Computed values

A sheet of Mo3ReS8 (Cm) (1 layer) was studied in optB86b-vdW (remark: doubtful: it includes the strain energy of another functional's geometry), where its E_f equals -0.82 eV per atom.
Within PBE, a neutral Sn-on-Ge antisite in Sn4C3Ge (R3m) (32-atom cell, from the pure elements) is found to have a formation energy of 0.80 eV.
hexagonal ZnTiO3 was studied in PBE, where its V/N equals 10.7 Å³/atom.
Cl_{Se} (4-fold site) in a sheet of ZrSe3 (1 in 24) was studied in PBE, where its theoretical occupied-unoccupied gap equals 0.000 eV.
The (001) surface of NiFe (Pmma) (8.6 Å film) was studied in PBEsol, where its surface energy σ equals 2.41 J m-2.
Within HSE06, trigonal PbZnSSe (P3m1, no. 156) (remark: doubtful: the gap is so narrow that the bands may be crossed or inverted) is found to have a theoretical min. direct gap of 1.209 eV.
Within PET-OMAD-S (machine-learned potential), a (11-20) slab of wurtzite HgSe (P63mc, no. 186) (6.5 Å film) is found to have a surface energy σ of 0.17 J m-2.
A (11-20) slab of trigonal CdZn2Te3 (P3m1, no. 156) (4.3 Å film) was studied in PBE+D3, where its CBM depth below vacuum equals 2.97 eV.
Within PBE, the (100) surface of FeNiB2 (Pmn21) (7.7 Å film) (remark: doubtful) is found to have an electronic density of states near the Fermi level (within about 0.2 eV) of 0.518 states/eV per atom.
Within PBEsol, the (111) surface of L12 TiCo3 (Pm-3m) (4.1 Å film) (remark: doubtful) is found to have an average nearest-neighbour interatomic distance of 2.401 Å, a slab thickness d between the centres of the outermost atoms of 2.178 Å and a smallest interatomic separation of 2.373 Å.
C_{B} (site 2 of 2) in orthorhombic ScNbB4 (Pmmm, no. 47) (1 in 16) was studied in PBEsol (remark: doubtful: it includes the strain energy of another functional's geometry), where its substitution energy E_sub equals 1.41 eV.
A (110) slab of B2 CoAl (Pm-3m, no. 221) (12.0 Å film) was studied in vdW-DF-cx, where its electronic density of states near the Fermi level (within about 0.2 eV) equals 0.509 states/eV per atom.
Within LDA, a (10-10) slab of hexagonal Na3Bi (P63/mmc, no. 194) (4.7 Å film) is found to have a CBM depth below vacuum of 2.74 eV.
Within PBEsol, a (0001) slab of η-TiNi3 (P63/mmc, no. 194) (6.2 Å film) (remark: doubtful) is found to have an electronic density of states near the Fermi level (within about 0.2 eV) of 0.822 states/eV per atom.
Within HSE06, a 2D form of In3Ga3S3Te2Se (remark: doubtful: it includes the strain energy of another functional's geometry) is found to have a mixing enthalpy ΔH_mix with respect to InGaSSe and InGaSTe in the same 2D structure of -3.014 meV atom⁻¹.
A 2D form of Hf3SeS5 was studied in optB86b-vdW, where its CBM depth below vacuum equals 5.88 eV.
Within HSE06@PBE, a (11-20) slab of rhombohedral BaPbSSe (R3m, no. 160) (6.8 Å film) is found to have a theoretical band gap of 1.82 eV.
Hf_{Zr} in orthorhombic SrZrO3 (Imma, no. 74) (1 in 6) was studied in PET-OMat-S+D3(BJ) (machine-learned potential), where its substitution energy E_sub equals -0.47 eV.
Li_{i}⁰ in trigonal SnGe3Si8 (P3m1, no. 156) (36-atom cell, from the pure elements) was studied in PBE, where its formation energy equals 0.33 eV.
The (11-20) surface of PbSb2O6-type CaSb2O6 (P-31m) (8.0 Å film) was studied in r2SCAN, where its ionization potential equals 7.45 eV.
The (001) surface of TaNO (C2/m) (12.8 Å film) was studied in PET-MAD-S 1.6+D3(BJ) (machine-learned potential), where its surface energy σ equals 1.40 J m-2.
trigonal In3AlP4 (P3m1, no. 156) was studied in PBEsol, where its V/N equals 24.1 Å³/atom.
Within r2SCAN, a (11-20) slab of trigonal BaCd2CTe (P3m1, no. 156) (4.4 Å film) is found to have a CBM depth below vacuum of 2.61 eV.
Within PET-MAD-S 1.6 (machine-learned potential), Zr3NbC4 (R-3m) is found to have a V/N of 12.6 Å³/atom.